DFT results

short-circuited Pt/BaTiO3/Pt heterostructure (tetragonal P4mm film, all layers (001)-oriented), 21 cation planes thick, ending in TiO2, fcc Pt strained to fit the film, abrupt single-domain model; r2SCAN+rVV10 (remark: this method missed its lab check; carriers spilled into the film in r2SCAN+rVV10, so barriers and fields reflect a pinned band edge, not the interface; includes any change in the interface's bonding); change in the electron barrier on polarization switching (pointing away from the electrode minus toward it): 0.61 eV; change in the electron barrier on polarization switching (pointing away from the electrode minus toward it, scaled to a thick film): 0.76 eV; effective screening length: 0.098 Å
TiC(001)/P4mm-BaTiO3(001)/TiC(001) capacitor under short-circuit boundary conditions, 17 cation planes thick, ending in TiO2, rock-salt TiC strained to fit the film, abrupt single-domain model; r2SCAN+rVV10 (remark: this method missed its lab check; the electrode is strained by up to 8.2%; carriers spilled into the film in r2SCAN+rVV10, so barriers and fields reflect a pinned band edge, not the interface; includes any change in the interface's bonding); change in the electron barrier on polarization switching (pointing away from the electrode minus toward it): 0.77 eV; change in the electron barrier on polarization switching (pointing away from the electrode minus toward it, scaled to a thick film): 1.26 eV; effective screening length: 0.162 Å
polar o-phase (Pca21) ZrO2 (111) layer between two grounded N-terminated VN (111) contacts, 6-cation-layer film, NaCl-type VN coherently strained to it, single domain, atomically abrupt interfaces, cubic fluorite as the polarization reference; LDA on r2SCAN+rVV10 geometries (remark: the same calculation in r2SCAN+rVV10 missed its lab check; the electrode is strained by up to 6.5%; an electrode reconstructed; includes any change in the interface's bonding); change in the electron barrier on polarization switching (pointing away from the electrode minus toward it): -0.32 eV
tetragonal-phase (P4mm) PbTiO3(001) with RuO2-terminated SrRuO3(001) top and bottom contacts shorted together, 17 cation planes thick, ending in PbO, cubic perovskite SrRuO3 strained to fit the film, abrupt single-domain model, with Ba in place of all the outermost cations at its top interface, at the top electrode; r2SCAN+rVV10 (remark: this method missed its lab check; carriers spilled into the film in r2SCAN+rVV10, so barriers and fields reflect a pinned band edge, not the interface; sensitive to spin; a band edge is near the Fermi level in r2SCAN+rVV10, so carriers may spill into the film; includes any change in the interface's bonding); change in the electron barrier on polarization switching (pointing away from the electrode minus toward it): 1.88 eV; change in the electron barrier on polarization switching (pointing away from the electrode minus toward it, scaled to a thick film): 3.33 eV; effective screening length: 0.161 Å
Pca2_1 Hf0.5Zr0.5O2(001) ferroelectric capacitor with Cu(001) electrodes under short-circuit boundary conditions, 8 cation layers, ordered cation arrangement, fcc copper pseudomorphic to the film, single ferroelectric domain, abrupt junctions, P relative to centrosymmetric cubic fluorite; PBEsol on r2SCAN+rVV10 geometries (remark: the same calculation in r2SCAN+rVV10 missed its lab check; includes any change in the interface's bonding); change in the electron barrier on polarization switching (pointing away from the electrode minus toward it): -0.04 eV
a shorted capacitor of tetragonal (P4mm) BaTiO3 (001) between Ag(001) electrodes, 17 cation planes thick, ending in BaO, fcc Ag strained to fit the film, abrupt single-domain model; TASK on r2SCAN+rVV10 geometries (remark: the same calculation in r2SCAN+rVV10 missed its lab check; sensitive to the k-mesh; includes any change in the interface's bonding); change in the electron barrier on polarization switching (pointing away from the electrode minus toward it): 0.90 eV
capacitor at V = 0 (film: wurtzite GaN (0001), both electrodes: TaC (111) with C termination), thickness 8 cation planes, NaCl-type TaC strained to the film, monodomain; LDA on r2SCAN+rVV10 geometries (remark: the same calculation in r2SCAN+rVV10 missed its lab check; an interface reacted; includes any change in the interface's bonding); change in the electron barrier on polarization switching (pointing away from the electrode minus toward it): -0.75 eV
orthorhombic (Pca2_1) Hf0.5Zr0.5O2(111) ferroelectric capacitor with Ru(0001) electrodes at zero bias, 6 cation planes thick, ordered alloy, hcp Ru strained to fit the film, abrupt single-domain model, polarization counted from cubic fluorite, with W in place of all the outermost cations and 1 O added for each outermost cation at its top interface, at the bottom electrode; RPBE on r2SCAN+rVV10 geometries (remark: the same calculation in r2SCAN+rVV10 missed its lab check; includes any change in the interface's bonding); change in the electron barrier on polarization switching (pointing away from the electrode minus toward it): -0.19 eV